Computed values

With PBE+D3, we obtain for alpha-cesium lead iodide (Pm-3m) an orientationally averaged effective hole mass (harmonic average) of 0.094 m₀.
With rSCAN, we obtain for a 2D sheet of indium(III) iodide an orientationally averaged effective hole mass (harmonic average) of 0.661 m₀.
Calculations on Ba2InSbSe5 (Cmc2_1) (under biaxial strain of -3% in the (001) plane) with DFT-LDA yield an orientationally averaged effective hole mass (harmonic average) of 0.539 m₀, an E(ε) − E(0) of 10.26 meV atom⁻¹ and a ⟨σ∥⟩ (tension positive) of -1.899 GPa.
Calculations on HfGeO4 (P-4m2) with DFT (PBEsol) (remark: doubtful) yield an orientationally averaged effective hole mass (harmonic average) of 1.562 m₀.
Calculations on B6P5N (Cm) (shear strain of +4.5% between the [100] and [010] directions) with DFT-LDA yield an orientationally averaged effective hole mass (harmonic average) of 0.326 m₀.
Calculations on SnPb3Br8 (P-6m2) with rev-vdW-DF2 yield an orientationally averaged effective hole mass (harmonic average) of 1.747 m₀.
With PBE+U, we obtain for Pb3ZrTi2O9 (Cmm2) an orientationally averaged effective hole mass (harmonic average) of 0.548 m₀.
Calculations on Ba2SrTi3O9 (Cmmm) (-1.2% [100] uniaxial strain) with AM05 (remark: doubtful) yield an orientationally averaged effective hole mass (harmonic average) of 1.107 m₀.
Calculations on ordered Ga0.5Sc0.5N (P3m1) (in the GaAlN2 lattice) with GLLB-SC (remark: doubtful) yield an orientationally averaged effective hole mass (harmonic average) of 7.444 m₀.
Calculations on cinnabar (mercury sulfide) (P3_221) (-3% (0001) biaxial strain, out-of-plane dimension fixed) with DFT-LDA yield an orientationally averaged effective hole mass (harmonic average) of 0.499 m₀, an E(ε) − E(0) of 13.15 meV atom⁻¹ and a ⟨σ∥⟩ (tension positive) of -3.243 GPa.
With DFT (PBE), we obtain for Ba2YNbO6 (Fm-3m) (+1.5% biaxial strain in the (001) plane, other dimensions held) (remark: doubtful) an orientationally averaged effective hole mass (harmonic average) of 1.444 m₀.
With DFT (PBEsol), we obtain for Cu2ScAlO4 (C2/m) (remark: doubtful) an orientationally averaged effective hole mass (harmonic average) of 5.462 m₀.
Calculations on In2GaP3 (Imm2) ([100] axis strained by +1.5%, remaining dimensions unchanged) with GLLB-SC yield an orientationally averaged effective hole mass (harmonic average) of 0.211 m₀.
With DFT (PBEsol), we obtain for GaAl2PAs2 (Cm) (-2.25% (001) biaxial strain, out-of-plane dimension fixed) an orientationally averaged effective hole mass (harmonic average) of 0.238 m₀, an E(ε) − E(0) of 13.47 meV atom⁻¹ and a ⟨σ∥⟩ (tension positive) of -4.436 GPa.
With DFT (PBE), we obtain for Li2SrSnS4 (I-42m) (-1.2% uniaxial strain along [100]) an orientationally averaged effective hole mass (harmonic average) of 0.928 m₀, an E(ε) − E(0) of 0.633 meV atom⁻¹ and a tension-positive uniaxial stress of -0.723 GPa.
With DFT (PBEsol), we obtain for InAl7N8 (P4/mmm) (+2% biaxial strain in the (001) plane) an orientationally averaged effective hole mass (harmonic average) of 0.457 m₀, an E(ε) − E(0) of 9.311 meV atom⁻¹ and a ⟨σ∥⟩ (tension positive) of 8.002 GPa.